DFT results

RPBE+D3 gives ordered AlP0.75As0.25 (Cm, #8) a hole eff. mass (directional harmonic avg.) of 0.328 m0.